r²SCAN on r²SCAN+rVV10 geometries run on dehydrated a-SiO2 surface carrying free OH groups (1.4 per nm²) alongside strained, exposed Si atoms, intact adsorbed SiHMe3, surface concentration Γ = 0.69 nm⁻² (remark: one small patch, and a learned potential made the glass; the surface is metastable, as it has a lower form; at best metastable, as a reacted form is lower) finished: change in the vacuum energy level from the adsorbate-free to the adsorbate-covered surface = -0.88 eV